First-principles data

With OFR2, we obtain for a Mo dopant on a Ta site in ZrTaIr2Si2 (P2_1/m) (sublattice concentration 1/4) (remark: doubtful: it includes the strain energy of another functional's geometry) a substitution energy of 0.7 eV. With DFT-r2SCAN, we obtain for an Au dopant on a Nb site (12-fold site) in Nb5Se4 (I4/m) (sublattice concentration 1/15) a substitution energy of 1.1 eV. With DFT (LDA), we obtain for B substituting for N in Zr3InN2 (P63/mmc) (1 in 12) (remark: doubtful: it includes the strain energy of another functional's geometry) a substitution energy of 3.2 eV. Calculations on Ge substituting for Ga (5-fold site) in LaZnGa3 (I4mm) (1 in 15) with DFT-HSE06 (remark: doubtful: it includes the strain energy of another functional's geometry) yield a substitution energy of 0.4 eV. Calculations on a W dopant on a Cr site in BaCrO4 (I4_1/a) (sublattice concentration 1/10) with DFT-PBEsol (remark: doubtful: two programs disagree under PBEsol) yield a substitution energy of -1.3 eV. Calculations on a P dopant on a Sb site in In3Ga3As5Sb (Pmm2) (sublattice concentration 1/4) with optPBE-vdW (remark: doubtful: it includes the strain energy of another functional's geometry) yield a substitution energy of -0.5 eV. Calculations on a vanadium dopant on a Ta site in TaSnPtS6 (P1) (sublattice concentration 1/4) with DFT-r2SCAN (remark: doubtful: it includes the strain energy of another functional's geometry) yield a substitution energy of -0.9 eV. With MACE-MPA-0 (machine-learned potential), we obtain for a P dopant on an As site (site 2 of 3) in La2MnCo3As4 (P-4m2) (sublattice concentration 1/16) (remark: not the ground state) a substitution energy of -0.7 eV. Calculations on a Tl dopant on an In site in h-YInO3 (sublattice concentration 1/6) with DFT (LDA) (remark: doubtful: it includes the strain energy of another functional's geometry) yield a substitution energy of 2.4 eV. With rVV10, we obtain for a Cl dopant on a Se site (site 1 of 9) in ordered HfSe1.8Te0.2 (P3m1) (sublattice concentration 1/27) a substitution energy of -0.6 eV. With DFT-r2SCAN, we obtain for a Se dopant on a Br site in Cs2TlTiBr6 (I4/mmm) (sublattice concentration 1/18) (remark: doubtful: it includes the strain energy of another functional's geometry) a substitution energy of 0.4 eV. Calculations on an Ag dopant on a Ti site in Ti2InN MAX phase (sublattice concentration 1/16) with SCAN+rVV10 (remark: doubtful: it includes the strain energy of another functional's geometry) yield a substitution energy of 3.1 eV.